## Ca<sub>3</sub>Mg<sub>3</sub>In<sub>2</sub>Ga (space group P-62m), (10-10) face, 6.9 Å thick
HSE results
remark: doubtful
density of states within about 0.2 eV of the Fermi level: 0.659 states/eV per atom

## MgV2Ga4 (space group I4/mmm), neutral Mg vacancy, 28-atom cell
HISS results
density of states within about 0.4 eV of the Fermi level: 0.345 states/eV per atom

## ReMo3TaS10 (space group Cm)
PET-MAD-S 1.6+D3(BJ) (machine-learned potential) results
lowest optical phonon at the zone centre (negative if imaginary): 57.31 cm⁻¹

## B27 titanium monosilicide
r2SCAN+SOC results
density of states within about 0.4 eV of the Fermi level: 0.370 states/eV per atom

## Ba2Au5Ga (space group I4mm), (100) surface, 9.8 Å film
r²SCAN results
surface energy: 0.7 J/m²

## RbUO3 (space group Pm-3m), K substituting for Rb, 1 in 8
GGA-PBEsol results
lattice constant a: 4.307 Å
mean distance from the doped site to its 12 nearest neighbours: 3.029 Å
change in volume per atom: -0.217 %

## ordered Cs<sub>0.2</sub>Rb<sub>0.8</sub>Br (space group Immm), (0 1 0) face, 10.4 Å thick
DFT-LDA results
ionization energy: 6.0 eV

## SrAuIn (space group Pnma), (1 0 0) face, 3.8 Å thick
HSE12s results
work function: 3.3 eV

## corundum-type dititanium trioxide, substitutional Pd on the Ti site, 1 in every 16 substituted
HSE results
density of states within about 0.4 eV of the Fermi level: 0.192 states/eV per atom

## ScPd<sub>2</sub>Cu, (100) surface slab, thickness ≈ 10 Å, indexed as {110} in the underlying tetragonal cell, Ag substituted for the outermost Cu
GGA-PBEsol results
work function: 4.0 eV

## Nb<sub>2</sub>W<sub>3</sub>Mo<sub>4</sub> (space group P-3m1), (11-20) face, 4.5 Å thick
r²SCAN results
work function: 4.4 eV

## Cs3KNa2P3H3 (space group R3)
r2SCANh results
calculated band gap: 1.8 eV

## K<sub>2</sub>AuP (space group Cmcm), substitutional Pb on the Au site, 1 in every 8 substituted
SCAN results
remark: doubtful: it includes the strain energy of another functional's geometry
substitution energy: 1.9 eV

## CrGa<sub>2</sub>Sb<sub>2</sub> (space group Ibam), (0 1 0) face, 5.8 Å thick
HSE results
magnetic moment: 0.6 μB per atom

## Ge<sub>5</sub>Si (space group P2<sub>1</sub>)
GAM results
remark: doubtful: it includes the strain energy of another functional's geometry
formation energy: 0.3 eV per atom

## NaLiTe (space group P4/nmm), (1 0 0) face, 9.0 Å thick
GW (G₀W₀@r2SCAN) results
calculated smallest direct gap: 3.965 eV

## EuTaO4 (space group C2/c), N substituting for O (3-fold site), 1 in 16
HSEsol results
net spin moment of the cell: 23 μB
largest spin moment on one atom: 5.971 μB

## lithium yttrium tetrafluoride (LiYF<sub>4</sub>) (space group I4<sub>1</sub>/a), (0 0 1) face, 10.7 Å thick
HSE results
surface energy: 0.7 J/m²

## ordered ScZrFeSi<sub>0.5</sub>Ge<sub>1.5</sub> (space group Cm)
r²SCAN results
volume: 17 Å³ per atom

## Cr2GaC (space group R-3m)
WC results
remark: doubtful: it includes the strain energy of another functional's geometry
formation energy: -0.1 eV per atom

## Y<sub>3</sub>RuO<sub>7</sub> (space group C222<sub>1</sub>), substitutional Lu on the Y site (6-fold site), 1 in every 12 substituted
BEEF-vdW results
remark: not the ground state
net spin moment of the cell: 12 μB
largest spin moment on one atom: 2.010 μB

## HfTiP (space group P31m), neutral P vacancy defect (next to 6 Hf and 3 Ti), 27-atom supercell, referenced to the pure elements
rev-vdW-DF2 results
remark: doubtful: it includes the strain energy of another functional's geometry
formation energy: 4.6 eV

## CoAu<sub>2</sub>Ga<sub>2</sub> (space group P3m1)
GGA-PBEsol results
density of states within about 0.4 eV of the Fermi level: 0.683 states/eV per atom
spin polarisation near the Fermi level: -34.15 %
largest spin moment on one atom: 0.791 μB

## Hf<sub>2</sub>ZrNi<sub>4</sub>Sb<sub>4</sub> (space group I-42m), neutral Ni vacancy defect, supercell of 33 atoms
HSE results
calculated widest gap near the Fermi level: 0.614 eV
calculated gap between filled and empty levels: 0.614 eV